formula & symmetry & system & theory & hole deformation potential [eV] \\
\hline
wurtzite-derived Mg2SbN3 & Cmc21 & - & strained cells' levels (r2SCAN, without spin-orbit coupling) & 3.1 \\
Mg2HgTe3 & Cc & - & strained cells' levels (r2SCAN, without spin-orbit coupling) & 1.5 \\
Al2SbAs & I-42d & - & strained cells' levels (r2SCAN, without spin-orbit coupling) & 2.0 \\
RbSbBrF3 & P-1 & - & strained cells' levels (r2SCAN, without spin-orbit coupling) & 1.1 \\
Al2TeSe2 & I41md & - & strained cells' levels (r2SCAN, without spin-orbit coupling) & 0.7 \\
ilmenite NaBiO3 & R-3 & - & strained cells' levels (r2SCAN, without spin-orbit coupling) & 1.6 \\
Cu2CdSiS4 & Pmn21 & - & strained cells' levels (r2SCAN, without spin-orbit coupling) & 1.2 \\
AgCd2InS4 & Pmn21 & temperature: 600, bands: hse06, carriers: holes, doping: 19 & strained cells' levels (r2SCAN, without spin-orbit coupling) & 2.2 \\
ScSbS3 & P21/m & - & strained cells' levels (r2SCAN, without spin-orbit coupling) & 1.7 \\
AgAlGeSe4 & I-4 & - & strained cells' levels (r2SCAN, without spin-orbit coupling) & 1.2 \\
PbCu2O2 & C2/c & temperature: 600, bands: hse06, carriers: holes, doping: 19 & strained cells' levels (r2SCAN, without spin-orbit coupling) & 1.3 \\
LaAg3S3 & R-3 & - & strained cells' levels (r2SCAN, without spin-orbit coupling) & 1.7 \\
Be5Te3Se2 & C2 & temperature: 600, bands: hse06, carriers: holes, doping: 19 & strained cells' levels (r2SCAN, without spin-orbit coupling) & 1.9 \\
RbInTe2 & I4/mcm & - & strained cells' levels (r2SCAN, without spin-orbit coupling) & 0.9 \\
LaPaS4 & R-3m & - & strained cells' levels (r2SCAN, without spin-orbit coupling) & 1.6 \\
Mg3HgO4 & Pmn21 & - & strained cells' levels (r2SCAN, without spin-orbit coupling) & 3.5 \\